DFT results

compound & case & functional & remark & result \\
\hline
amorphous In-Ga-Zn oxide (In:Ga:Zn = 2:3:1) & O atom (bonded to 1 In, 2 Ga and 1 Zn at 1.91 to 2.22 Å), defect-free, quenched sample 7 & LAK on r2SCAN geometries & such values missed their lab check; a learned potential made the glass; the sign means little, as η is near 1 & ¹⁷O quadrupolar coupling constant C_Q 2.59 MHz \\
amorphous Ga-Zn mixed oxide with a molar Ga-to-Zn ratio of 1:2 & O atom (bonded to 1 Ga and 3 Zn; 3.09 Å from the defect) at an O vacancy holding two H (charge 0; as two H on metals; the missing O was bonded to 1 Ga and 3 Zn; nearest metals Ga at 1.7 Å, Zn at 2.2 Å, Zn at 2.4 Å, Zn at 2.5 Å and Zn at 3.3 Å) & r2SCAN & such values missed their lab check; a learned potential made the glass; includes a lasting rearrangement of the glass & ¹⁷O quadrupolar coupling constant C_Q -2.21 MHz; η$_{Q}$ 0.15 \\
amorphous mixed oxide of indium, gallium and zinc in the atomic proportions 1:2:1 & O atom (bonded to 1 In and 2 Ga; to 2 In and 2 Ga without the defect; 3.07 Å from the defect) at an O vacancy with one H 2.3 Å away (charge -1; as H on metal; the missing O was bonded to 1 In, 2 Ga and 1 Zn; the metals nearest to the vacant site are Ga at 1.6 Å, In at 1.7 Å, Ga at 2.5 Å, Zn at 2.6 Å and In at 3.7 Å) & LAK on r2SCAN geometries & such values missed their lab check; a learned potential made the glass; metals trap two of the electrons, and in HSE06 such forms are almost never as stable as charge +1 & ¹⁷O quadrupolar coupling constant C_Q 3.96 MHz \\
amorphous In-Zn oxide (In:Zn = 1:5) & O atom (bonded to 4 Zn; 3.35 Å from the defect) at an O vacancy with one H 2.3 Å away (charge -1; as H on metal; the missing O was bonded to 1 In and 4 Zn; the metals nearest to the vacant site are Zn at 1.5 Å, Zn at 1.7 Å, Zn at 2.0 Å, Zn at 2.4 Å and In at 2.4 Å) & HSE06 on r2SCAN geometries & such values missed their lab check; a learned potential made the glass; it may ionize in a larger cell; metals trap two of the electrons, and in HSE06 such forms are almost never as stable as charge +1 & ¹⁷O quadrupolar coupling constant C_Q -3.13 MHz \\
amorphous In-Zn mixed oxide with a molar In-to-Zn ratio of 2:1 & O atom (bonded to 1 In and 3 Zn at 1.92 to 2.14 Å), defect-free quenched configuration #6 & LAK on r2SCAN geometries & such values missed their lab check; a learned potential made the glass & ¹⁷O quadrupolar coupling constant C_Q 3.88 MHz \\
amorphous In-Ga-Zn oxide (In:Ga:Zn = 4:1:1) & O atom (bonded to 3 In and 1 Zn at 1.93 to 2.29 Å), defect-free, quenched sample 6 & r2SCAN with semicore states & such values missed their lab check; a learned potential made the glass & ¹⁷O quadrupolar coupling constant C_Q -2.23 MHz \\
Ga$_{2}$O$_{3}$ in the amorphous state & O atom (bonded to 3 Ga; 2.43 Å from the defect) at an O vacancy with one H 2.1 Å away (charge -1; as H on metal; the missing O was bonded to 3 Ga; the metals nearest to the vacant site are Ga at 1.4 Å, Ga at 1.6 Å, Ga at 2.2 Å, Ga at 3.2 Å and Ga at 3.6 Å) & LAK on r2SCAN geometries & such values missed their lab check; a learned potential made the glass; metals trap two of the electrons & ¹⁷O quadrupolar coupling constant C_Q 4.66 MHz \\
amorphous Ga-Zn mixed oxide with a molar Ga-to-Zn ratio of 5:1 & O atom (bonded to 3 Ga; 3.53 Å from the defect) at an O vacancy (charge 0; the missing O was bonded to 2 Ga and 1 Zn; nearest metals Zn at 1.6 Å, Ga at 1.7 Å, Ga at 1.7 Å, Ga at 3.2 Å and Ga at 3.7 Å) & LAK on r2SCAN geometries & such values missed their lab check; a learned potential made the glass & ¹⁷O quadrupolar coupling constant C_Q 4.67 MHz \\
amorphous In-Ga-Zn oxide (In:Ga:Zn = 1:3:6) & O atom (bonded to 1 In, 1 Ga and 1 Zn; 3.83 Å from the defect) at an O vacancy holding one H (charge +1; as H on metal; the missing O was bonded to 1 In, 1 Ga and 2 Zn; nearest metals Zn at 1.9 Å, Zn at 2.0 Å, Ga at 2.4 Å, In at 2.4 Å and Zn at 2.9 Å) & LAK on r2SCAN geometries & such values missed their lab check; a learned potential made the glass & ¹⁷O quadrupolar coupling constant C_Q 5.05 MHz \\
amorphous In-Ga-Zn oxide (In:Ga:Zn = 3:1:1) & O atom (bonded to 2 In and 1 Ga; 3.80 Å from the defect) at an O vacancy with one H 3.9 Å away (charge -1; as H on metal; the missing O was bonded to 2 In and 1 Zn; the metals nearest to the vacant site are Ga at 1.1 Å, Zn at 1.8 Å, Zn at 2.0 Å, In at 3.3 Å and Zn at 3.4 Å) & LAK on r2SCAN geometries & such values missed their lab check; a learned potential made the glass; it may ionize in a larger cell; metals trap two of the electrons, and in HSE06 such forms are almost never as stable as charge +1 & ¹⁷O quadrupolar coupling constant C_Q 2.73 MHz \\
amorphous mixed oxide of indium, gallium and zinc in the atomic proportions 1:4:1 & O atom (bonded to 1 In, 1 Ga and 1 Zn at 1.83 to 2.00 Å), defect-free quenched configuration #7 & LAK on r2SCAN geometries & such values missed their lab check; a learned potential made the glass & ¹⁷O quadrupolar coupling constant C_Q 5.33 MHz \\
amorphous In-Ga mixed oxide with a molar In-to-Ga ratio of 1:1 & O atom (bonded to 3 In and 1 Ga; 2.33 Å from the defect) at an O vacancy holding one H (charge -1; as H on metal; the missing O was bonded to 3 In and 1 Ga; nearest metals Ga at 1.7 Å, In at 2.0 Å, In at 2.4 Å, In at 2.7 Å and In at 2.9 Å) & HSE06 on r2SCAN geometries & such values missed their lab check; a learned potential made the glass; the structure isn't a minimum in HSE06; it may ionize in a larger cell; metals trap two of the electrons, and in HSE06 such forms are almost never as stable as charge +1 & ¹⁷O quadrupolar coupling constant C_Q -1.70 MHz \\
amorphous Ga-Zn mixed oxide with a molar Ga-to-Zn ratio of 2:1 & O atom (bonded to 3 Ga at 1.84 to 1.93 Å) (the higher in coupling of 2 such), defect-free quenched configuration #5 & r2SCAN with semicore states & such values missed their lab check; a learned potential made the glass & ¹⁷O quadrupolar coupling constant C_Q 5.83 MHz \\
amorphous In-Ga-Zn oxide (In:Ga:Zn = 5:1:3) & O atom (bonded to 3 In and 1 Zn at 1.94 to 2.28 Å), defect-free, quenched sample 6 & LAK on r2SCAN geometries & such values missed their lab check; a learned potential made the glass & ¹⁷O quadrupolar coupling constant C_Q -1.57 MHz \\
amorphous In-Zn mixed oxide with a molar In-to-Zn ratio of 1:2 & O atom (bonded to 2 In and 2 Zn; 3.94 Å from the defect) at interstitial H (charge -1; as H on metal; nearest metals Zn at 1.7 Å, In at 2.0 Å, Zn at 2.7 Å, In at 2.8 Å and Zn at 2.9 Å) & r2SCAN & such values missed their lab check; a learned potential made the glass; usually not the lowest form at this charge; includes a lasting rearrangement of the glass & ¹⁷O quadrupolar coupling constant C_Q -2.31 MHz; η$_{Q}$ 0.43 \\
amorphous In-Ga mixed oxide with a molar In-to-Ga ratio of 1:2 & O atom (bonded to 2 In and 1 Ga; 2.93 Å from the defect) at interstitial H (charge -1; as a hydroxyl; nearest metals Ga at 2.4 Å, Ga at 2.5 Å, Ga at 2.8 Å, In at 2.9 Å and In at 3.2 Å) & HSE06 on r2SCAN geometries & such values missed their lab check; a learned potential made the glass; metals trap two of the electrons, and in HSE06 such forms are almost never as stable as charge +1; includes a lasting rearrangement of the glass & ¹⁷O quadrupolar coupling constant C_Q 5.56 MHz \\
amorphous In-Ga-Zn oxide (In:Ga:Zn = 3:1:2) & O atom (bonded to 3 In and 1 Ga; 3.22 Å from the defect) at an O vacancy holding two H (charge +2; as one H on metal and a hydroxyl; the missing O was bonded to 1 In and 2 Zn; nearest metals Zn at 1.9 Å, Zn at 2.0 Å, In at 2.1 Å, In at 3.3 Å and Ga at 3.4 Å) & HSE06 on r2SCAN geometries & such values missed their lab check; a learned potential made the glass; the sign means little, as η is near 1 & ¹⁷O quadrupolar coupling constant C_Q 2.67 MHz \\
amorphous Ga-Zn mixed oxide with a molar Ga-to-Zn ratio of 1:1 & O atom (bonded to 2 Ga and 1 Zn at 1.86 to 1.97 Å), defect-free quenched configuration #8 & r2SCAN with semicore states & such values missed their lab check; a learned potential made the glass & ¹⁷O quadrupolar coupling constant C_Q 5.38 MHz \\
amorphous In-Ga mixed oxide with a molar In-to-Ga ratio of 1:5 & O atom (bonded to 1 In and 2 Ga; 3.56 Å from the defect) (the lower in coupling of 2 such) at an O vacancy holding one H (charge +1; as H on metal; the missing O was bonded to 3 Ga; nearest metals Ga at 1.8 Å, Ga at 1.9 Å, Ga at 2.2 Å, Ga at 3.6 Å and Ga at 3.8 Å) & r2SCAN & such values missed their lab check; a learned potential made the glass & ¹⁷O quadrupolar coupling constant C_Q 5.37 MHz; η$_{Q}$ 0.09 \\
amorphous In-Ga-Zn oxide (In:Ga:Zn = 10:1:1) & O atom (neighbours Zn at 1.95 Å (which has 4 O), In at 2.18 Å (5 O), In at 2.20 Å (4 O), In at 2.20 Å (5 O); 2.47 Å from the defect) at interstitial H (charge -1; as H on metal; nearest metals In at 1.9 Å, In at 2.0 Å, Zn at 2.5 Å, In at 3.0 Å and In at 3.6 Å) & r2SCAN & such values missed their lab check; a learned potential made the glass; usually not the lowest form at this charge & ¹⁷O quadrupolar coupling constant C_Q -0.89 MHz; η$_{Q}$ 0.87 \\
amorphous mixed oxide of indium, gallium and zinc in the atomic proportions 1:1:2 & O atom (bonded to 1 In, 1 Ga and 1 Zn; 3.84 Å from the defect) at an O vacancy holding one H (charge -1; as H on metal; the missing O was bonded to 1 In, 1 Ga and 2 Zn; nearest metals In at 1.6 Å, Ga at 1.6 Å, Zn at 2.5 Å, Ga at 2.9 Å and Zn at 2.9 Å) & r2SCAN & such values missed their lab check; a learned potential made the glass; metals trap two of the electrons, and in HSE06 such forms are almost never as stable as charge +1 & ¹⁷O quadrupolar coupling constant C_Q 4.82 MHz; η$_{Q}$ 0.66 \\
amorphous In-Ga mixed oxide with a molar In-to-Ga ratio of 2:1 & O atom (bonded to 2 In and 1 Ga; 2.65 Å from the defect) at an O vacancy holding one H (charge -1; as H on metal; the missing O was bonded to 2 In and 2 Ga; nearest metals In at 1.6 Å, In at 2.0 Å, Ga at 2.2 Å, Ga at 3.0 Å and Ga at 3.3 Å) & LAK on r2SCAN geometries & such values missed their lab check; a learned potential made the glass; it may ionize in a larger cell; metals trap two of the electrons, and in HSE06 such forms are almost never as stable as charge +1; includes a lasting rearrangement of the glass & ¹⁷O quadrupolar coupling constant C_Q 2.85 MHz \\
amorphous In-Zn mixed oxide with a molar In-to-Zn ratio of 5:1 & O atom (bonded to 3 In; 3.35 Å from the defect) at interstitial H (charge +1; as a hydroxyl; nearest metals Zn at 2.4 Å, In at 2.6 Å, In at 2.7 Å, In at 3.0 Å and In at 3.1 Å) & HSE06 on r2SCAN geometries & such values missed their lab check; a learned potential made the glass & ¹⁷O quadrupolar coupling constant C_Q 6.33 MHz \\
amorphous mixed oxide of indium, gallium and zinc in the atomic proportions 2:1:1 & O atom (bonded to 2 In and 1 Ga; 3.60 Å from the defect) at an O vacancy with one H 2.1 Å away (charge -1; as H on metal; the missing O was bonded to 2 In and 1 Ga; the metals nearest to the vacant site are Ga at 1.5 Å, In at 1.7 Å, In at 2.3 Å, Ga at 3.8 Å and In at 3.9 Å) & HSE06 on r2SCAN geometries & such values missed their lab check; a learned potential made the glass; metals trap two of the electrons, and in HSE06 such forms are almost never as stable as charge +1 & ¹⁷O quadrupolar coupling constant C_Q 3.94 MHz \\
amorphous mixed oxide of indium, gallium and zinc in the atomic proportions 3:2:1 & O atom (bonded to 2 In and 1 Ga at 1.86 to 2.13 Å), defect-free quenched configuration #7 & LAK on r2SCAN geometries & such values missed their lab check; a learned potential made the glass & ¹⁷O quadrupolar coupling constant C_Q 5.20 MHz \\
amorphous In-Ga-Zn oxide (In:Ga:Zn = 2:1:2) & O atom (bonded to 2 In and 1 Ga; 3.32 Å from the defect) at an O vacancy holding one H (charge +1; as H on metal; the missing O was bonded to 2 Ga and 1 Zn; nearest metals Ga at 1.7 Å, Zn at 2.1 Å, Ga at 2.8 Å, Zn at 2.9 Å and In at 3.4 Å) & HSE06 on r2SCAN geometries & such values missed their lab check; a learned potential made the glass; includes a lasting rearrangement of the glass & ¹⁷O quadrupolar coupling constant C_Q 6.87 MHz \\
amorphous In-Ga mixed oxide with a molar In-to-Ga ratio of 3:1 & O atom (bonded to 2 In and 1 Ga; to 3 In and 1 Ga without the defect; 2.84 Å from the defect) at an O vacancy with one H 3.7 Å away (charge -1; as H on metal; the missing O was bonded to 2 In and 1 Ga; the metals nearest to the vacant site are In at 2.0 Å, In at 2.0 Å, In at 3.4 Å, In at 3.4 Å and In at 3.5 Å) & HSE06 on r2SCAN geometries & such values missed their lab check; a learned potential made the glass; metals trap two of the electrons, and in HSE06 such forms are almost never as stable as charge +1 & ¹⁷O quadrupolar coupling constant C_Q 4.85 MHz \\
amorphous In-Ga-Zn oxide (In:Ga:Zn = 1:1:4) & O atom (bonded to 2 In and 2 Zn; 4.00 Å from the defect) at an O vacancy holding one H (charge -1; as H on metal; the missing O was bonded to 1 Ga and 2 Zn; nearest metals Ga at 1.6 Å, Zn at 1.7 Å, Zn at 2.3 Å, Zn at 3.1 Å and Zn at 3.2 Å) & LAK on r2SCAN geometries & such values missed their lab check; a learned potential made the glass; metals trap two of the electrons, and in HSE06 such forms are almost never as stable as charge +1 & ¹⁷O quadrupolar coupling constant C_Q 3.38 MHz \\
amorphous In-Zn oxide (In:Zn = 1:1) & O atom (bonded to 3 In at 2.12 to 2.16 Å), defect-free, quenched sample 7 & r2SCAN with semicore states & such values missed their lab check; a learned potential made the glass & ¹⁷O quadrupolar coupling constant C_Q 4.60 MHz \\
amorphous Ga-Zn mixed oxide with a molar Ga-to-Zn ratio of 1:5 & O atom (bonded to 4 Zn; 2.99 Å from the defect) at an O vacancy holding one H (charge -1; as H on metal; the missing O was bonded to 4 Zn; nearest metals Zn at 1.9 Å, Zn at 2.0 Å, Zn at 2.1 Å, Zn at 2.2 Å and Zn at 3.4 Å) & HSE06 on r2SCAN geometries & such values missed their lab check; a learned potential made the glass; it may ionize in a larger cell; metals trap two of the electrons, and in HSE06 such forms are almost never as stable as charge +1 & ¹⁷O quadrupolar coupling constant C_Q 2.11 MHz \\
In$_{2}$O$_{3}$ in the amorphous state & O atom (bonded to 4 In at 2.10 to 2.18 Å), defect-free quenched configuration #6 & LAK on r2SCAN geometries & such values missed their lab check; a learned potential made the glass & ¹⁷O quadrupolar coupling constant C_Q 2.14 MHz \\